At the DFT (PBE) level, ScTaO$_{4}$ in Pnc2, orthorhombic (remark: doubtful: it includes the strain energy of another functional's geometry) shows a formation energy of -3.3 eV/atom.